First-principles data

rhombohedral Mn₂GeTe₃ [R3̄m]; r²SCAN+rVV10; volumetric mass density 6.29 g cm⁻³; decomposition energy (negative if stable) 46 meV per atom; cohesive energy 3.44 eV atom⁻¹
cubic ordered Tm₃In₀.₅Al₀.₅ [Fm3̄m]; r2SCAN; volumetric mass density 9.14 g cm⁻³; Fermi-level density of states 0.99 per eV per atom